4H-carborundum, pair made of a C-on-Si antisite defect and a Ti-on-Si substitution (C_Si–Ti_Si), 4H polytype, charge -1, spin 1/2, on the quasi-cubic site of Si and the quasi-cubic site of Si, about C1 symmetry, nucleus: C with 3 Si at 1.84 to 1.85 Å and 1 Ti at 2.10 Å, 2.1 Å from the atom with the most spin by PBEsol on HSE06 geometries → isotropic ¹³C hyperfine coupling constant -6.07 MHz, ¹³C anisotropic hyperfine parameter b (A∥ = a + 2b) 0.41 MHz, integrated spin magnetization in the atom's Voronoi volume 0.001 electrons
non-crystalline In–Ga–Zn oxide with [In]:[Ga]:[Zn] = 1:4:1, O atom (bonded to 2 Ga and 1 Zn; 3.90 Å from the defect) at interstitial H (charge -1; as a hydroxyl; nearest metals Ga at 2.3 Å, Ga at 2.4 Å, Ga at 2.6 Å, Ga at 2.7 Å and Ga at 2.8 Å) by HSE06 on r2SCAN geometries (remark: such values missed their lab check; a learned potential made the glass; metals trap two of the electrons, and in HSE06 such forms are almost never as stable as charge +1; includes a lasting rearrangement of the glass) → oxygen-17 quadrupolar coupling C_Q 5.83 MHz
gas-phase formation of SiH3OCH3 and CH3OH from SiH2(OCH3)2 and H2 by protonolysis by transition-state theory with Eckart tunneling on PBE0-D3(BJ)//ωB97X-D3(BJ) (remark: the same calculation in ωB97M-V missed its lab check on rates) → log₁₀[k_∞(100 °C)/(cm³ molec⁻¹ s⁻¹)] -40.2, log₁₀[k_∞(200 °C)/(cm³ molec⁻¹ s⁻¹)] -34.3, log₁₀[k_∞(300 °C)/(cm³ molec⁻¹ s⁻¹)] -30.4, log₁₀[k_∞(400 °C)/(cm³ molec⁻¹ s⁻¹)] -27.6
interstitial H near the interface of Si3N4 on GaN(1-100), 3.4 Å into the amorphous Si3N4 from interface 2, bonded to 1 N at charge +1, bonded to 1 Si at charge -1 by TASK (remark: one site in one model; one charge is only metastable; the H stays a proton, with its electrons on the stack's own atoms; not converged with the cell's size; the same calculation in HSE06 missed its lab check) → E_t − E_v (+1/0), GaN 4.34 eV
IrCl3(ads) → IrCl2(ads) + Cl(ads) on Si-terminated IrSi(011), axes b < a < c, at an Si precoverage of 7.6 nm⁻², 1.57 nm² cell by harmonic transition-state theory on RPBE//rev-vdW-DF2 (remark: no saddle, as the path falls straight to the products; may be too fast, as any rise to the separated fragments isn't counted) → common logarithm of the reaction probability per molecule striking the surface from the gas at 300 °C 0.0
migration of Sc atoms through the bulk rhodium lattice by RPBE (remark: the same calculation in r2SCAN missed its lab check) → diffusion activation energy Q, including any defect formation 3.25 eV
aqueous [Ir(CH3N5)(OH)(H2O)4]²⁺, octahedral, singlet, ligand bound by 1 ring N, protonated at ring N; ligand, in any protonation state: 5-aminotetrazolate by B3LYP-D4/C-PCM with no outer waters → bond length r(O-H) at the H bearing the most positive charge 0.975 Å, zero point energy E_ZP 482.9 kJ mol⁻¹, coordination number of Ir 6
solid W(C5H4CMe3)2Cl2, molecular crystal, space group P21, hypothetical packing copied from the Mo analogue by rev-vdW-DF2 (remark: this method missed its lab check on differences between like compounds; probably too high, as the crystal has no thermal expansion or disorder) → sublimation entropy ΔS_sub at 298 K and 1 bar 220 J/(mol K)
near-interface V_Ga for SiO2 on polar-face Al0.25Ga0.75N, 3.9 Å into the Al0.25Ga0.75N from interface 2, the N face, (000-1), of Al0.25Ga0.75N against SiO2, at a site bonded to 4 N by HISS (remark: one site in one model; a broken-symmetry spin state; the same calculation in HSE06 missed its lab check) → effective U for charge state 0 0.36 eV
non-crystalline In–Ga–Zn oxide with [In]:[Ga]:[Zn] = 3:1:1, O atom (bonded to 2 In, 1 Ga and 1 Zn at 1.92 to 2.22 Å), defect-free, quenched sample 8 by r2SCAN with semicore states (remark: such values missed their lab check; a learned potential made the glass) → oxygen-17 quadrupolar coupling C_Q 3.06 MHz
zincite (zinc monoxide), pair made of a S-on-O substitution and a Zn vacancy (S_O–V_Zn), charge -1, spin 1/2, about Cs symmetry, nucleus: O with 3 Zn at 1.89 to 1.90 Å, 3.01 Å from the atom with the most spin, mean of 2 alike by r2SCAN on HSE06 geometries (remark: this charge is never the stable one; in a test radical the isotropic part was over 25% off the all-electron value) → ¹⁷O isotropic hyperfine coupling constant -23.4 MHz, anisotropic ¹⁷O hyperfine coupling constant b (A∥ = a + 2b) -17.1 MHz
monoclinic hafnium(IV) oxide, pair made of a C-on-O substitution and a La-on-Hf substitution (C_O–La_Hf), charge +2, spin 1/2, on the O site with 3 Hf at a mean 2.08 Å, about C1 symmetry, nucleus: La with 7 O at 2.23 to 2.90 Å, part of the defect, 3.22 Å from the atom with the most spin by r2SCAN on HSE06 geometries → integrated spin magnetization in the atom's Voronoi volume 0.012 electrons